Calculated properties

| Crystal | Case | Method | Remark | Change in adsorption energy relative to the clean surface (positive = weaker binding) [eV] |
|---|---|---|---|---|
| AlH3(N(CH3)3) adsorbed on Mo(110) precovered with 3.6 N(CH3)2 per nm² | 1.12 nm² surface supercell | r2SCAN+rVV10//rev-vdW-DF2 | the same calculation in rev-vdW-DF2 missed its lab check on clean surfaces; the layer rearranges into a higher form than its reference, and a lower one may exist; it may split as it lands; an adsorbed state may be short-lived | 1.29 |
| CH3CHOH adsorbed on the (111) surface of Ir precovered with 2.5 Me-amd per nm² | 1.61 nm² cell, Me-amd: N,N'-dimethylacetamidinate | RPBE//rev-vdW-DF2 | the same calculation in rev-vdW-DF2 missed its lab check on clean surfaces; the clean surface's cell may differ in width | 0.53 |
| C2H5 adsorbed on Rh(111) precovered with 2.5 Me-amd per nm² | 1.57 nm² cell, Me-amd: N,N'-dimethylacetamidinate | RPBE//rev-vdW-DF2 | the same calculation in rev-vdW-DF2 missed its lab check on clean surfaces; the clean surface's cell may differ in width | 0.42 |
| NH3 adsorbed on Ru(10-15) precovered with 1.2 chd per nm² | 1.69 nm² cell, chd: 1,3-cyclohexadiene | rev-vdW-DF2 | this method missed its lab check on clean surfaces; the clean surface's cell may differ in width | 0.26 |